- gaseous CoCp(chd), name: (1,3-cyclohexadiene)(cyclopentadienyl)cobalt: G0W0@ωB97X-D3(BJ)//ωB97X-D3(BJ) (remark: not checked against measurements) BE of occupied level 13 (levels counted from the highest, degeneracies grouped) 13.6 eV, BE of occupied level 14 (levels counted from the highest, degeneracies grouped) 13.8 eV, BE of occupied level 15 (levels counted from the highest, degeneracies grouped) 14.2 eV, BE of occupied level 16 (levels counted from the highest, degeneracies grouped) 15.2 eV, BE of occupied level 17 (levels counted from the highest, degeneracies grouped) 16.2 eV, BE of occupied level 18 (levels counted from the highest, degeneracies grouped) 16.8 eV
- gaseous RuCl2Br, name: bromodichlororuthenium: G0W0@ωB97X-D3(BJ)//ωB97X-D3(BJ) (remark: not checked against measurements) BE of occupied level 13 (levels counted from the highest, degeneracies grouped) 13.3 eV, BE of occupied level 14 (levels counted from the highest, degeneracies grouped) 13.3 eV, BE of occupied level 15 (levels counted from the highest, degeneracies grouped) 13.7 eV, BE of occupied level 16 (levels counted from the highest, degeneracies grouped) 14.0 eV, BE of occupied level 17 (levels counted from the highest, degeneracies grouped) 14.4 eV, BE of occupied level 18 (levels counted from the highest, degeneracies grouped) 14.8 eV
- gaseous PdF2, name: palladium difluoride: G0W0@ωB97X-D3(BJ)//ωB97X-D3(BJ) (remark: not checked against measurements; a ground state's spin is unsure) BE of occupied level 13 (levels counted from the highest, degeneracies grouped) 16.0 eV, BE of occupied level 14 (levels counted from the highest, degeneracies grouped) 16.3 eV, BE of occupied level 15 (levels counted from the highest, degeneracies grouped) 16.4 eV, BE of occupied level 16 (levels counted from the highest, degeneracies grouped) 17.5 eV, BE of occupied level 17 (levels counted from the highest, degeneracies grouped) 35.0 eV, BE of occupied level 18 (levels counted from the highest, degeneracies grouped) 35.6 eV
- gaseous MoF5, name: molybdenum pentafluoride: G0W0@ωB97X-D3(BJ)//ωB97X-D3(BJ) (remark: not checked against measurements) BE of occupied level 13 (levels counted from the highest, degeneracies grouped) 36.9 eV, BE of occupied level 14 (levels counted from the highest, degeneracies grouped) 37.4 eV, BE of occupied level 15 (levels counted from the highest, degeneracies grouped) 38.3 eV
- gaseous c-C4H2F6, name: 1,1,2,2,3,3-hexafluorocyclobutane: G0W0@ωB97X-D3(BJ)//ωB97X-D3(BJ) (remark: not checked against measurements) BE of occupied level 13 (levels counted from the highest, degeneracies grouped) 20.3 eV, BE of occupied level 14 (levels counted from the highest, degeneracies grouped) 20.8 eV, BE of occupied level 15 (levels counted from the highest, degeneracies grouped) 21.8 eV, BE of occupied level 16 (levels counted from the highest, degeneracies grouped) 23.6 eV, BE of occupied level 17 (levels counted from the highest, degeneracies grouped) 24.0 eV, BE of occupied level 18 (levels counted from the highest, degeneracies grouped) 28.5 eV
- gaseous Ti(allyl)Cl3, name: (allyl)trichlorotitanium: G0W0@ωB97X-D3(BJ)//ωB97X-D3(BJ) (remark: not checked against measurements) BE of occupied level 13 (levels counted from the highest, degeneracies grouped) 22.9 eV, BE of occupied level 14 (levels counted from the highest, degeneracies grouped) 24.2 eV, BE of occupied level 15 (levels counted from the highest, degeneracies grouped) 24.6 eV, BE of occupied level 16 (levels counted from the highest, degeneracies grouped) 26.5 eV
- gaseous AsH2(NEt2), name: (diethylamino)arsine: G0W0@ωB97X-D3(BJ)//ωB97X-D3(BJ) (remark: not checked against measurements) BE of occupied level 13 (levels counted from the highest, degeneracies grouped) 20.6 eV, BE of occupied level 14 (levels counted from the highest, degeneracies grouped) 20.6 eV, BE of occupied level 15 (levels counted from the highest, degeneracies grouped) 23.1 eV, BE of occupied level 16 (levels counted from the highest, degeneracies grouped) 24.4 eV, BE of occupied level 17 (levels counted from the highest, degeneracies grouped) 27.7 eV
- gaseous Ni(dmap)2, name: bis(1-dimethylamino-2-propoxo)nickel: G0W0@ωB97X-D3(BJ)//ωB97X-D3(BJ) (remark: not checked against measurements) BE of occupied level 13 (levels counted from the highest, degeneracies grouped) 12.4 eV, BE of occupied level 14 (levels counted from the highest, degeneracies grouped) 12.5 eV, BE of occupied level 15 (levels counted from the highest, degeneracies grouped) 13.2 eV, BE of occupied level 16 (levels counted from the highest, degeneracies grouped) 13.9 eV, BE of occupied level 17 (levels counted from the highest, degeneracies grouped) 14.2 eV, BE of occupied level 18 (levels counted from the highest, degeneracies grouped) 14.4 eV